DFT (r2SCAN) gives Na2ZnAlH2 (space group R3m) a net spin moment of 0.00 Bohr magnetons per atom.
DFT (r2SCAN) predicts that AuI4KO12 (space group C2, no. 5) has a volume of 16.3 Å^3/atom.
r²SCAN+rVV10 predicts that Ga4SeS3 (space group P3m1) has an energy relative to competing phases of 9 meV atom⁻¹ and an atomization energy per atom of 3.75 eV/atom.
r²SCAN+rVV10 predicts that CaCl2CsH (space group P4/mmm, no. 123) has a D_calc of 3.03 g/cm^3, an energy relative to competing phases of 50 meV atom⁻¹ and an atomization energy per atom of 3.57 eV/atom.
DFT (r2SCAN) gives PaUCo2 (space group P213) a D_calc of 15.19 g/cm^3, an energy relative to competing phases of 18 meV atom⁻¹, an atomization energy per atom of 5.47 eV/atom and a D(E_F) of 0.89 per eV per atom.
DFT (r2SCAN) gives IrNaO8S2 (space group P-3, no. 147) a volume of 12.2 Å^3/atom.
phonons alone in r²SCAN, at 300 K predicts that B2Li3 (space group P6_3/mmc, no. 194) has an electron mean free path λ at 300 K (r2SCAN) of 13.9 nm.
DFT (r2SCAN) gives Bi2F5HgSn (space group P-1, no. 2) (without spin polarization) a calculated lowest direct bandgap of 1.03 eV.